Computed values

Within r2SCAN+U, Ni19 O20 Pb1 [P4/nmm] is found to have a ρ_calc of 6.86 g/cc and an E_hull (compound itself excluded from the hull) of 28 meV atom⁻¹.
Sc3Zr3Ni2 [Cm] was studied in r²SCAN (remark: the magnetic order is undecided), where its net magnetic moment μ equals 0.0 μB per atom.
Al2 S4 Sr1 [I422] was studied in an estimate of Ce³⁺'s light (r2SCAN+U ΔSCF and a learned potential's force constants, scaled to measurement), where its estimated E_em (Ce³⁺, 5d→4f) equals 3.23 eV.
A (110)-oriented surface of Al1 Os2 Ta1 [Fm-3m] was studied in r2SCAN+rVV10, where its work function Φ equals 4.9 eV.
Al3 Mn1 Ta2 [R-3m] was studied in r²SCAN, where its E_f equals -0.4 eV per atom.
Within a fit to the RPA's screening (on r2SCAN's bands), Al1 La1 O6 Sr1 Ti1 [R3] is found to have a screening parameter of 1.48 Å⁻¹.
Mn2Ni3Ga [Immm] was studied in r²SCAN, where its net magnetic moment μ equals 1.6 μB per atom.
Within r²SCAN, the neutral Va_Al defect in Al28 Mg1 O42 [P3] is found to have a change in net spin moment caused by a single vacancy of 1 μ_B.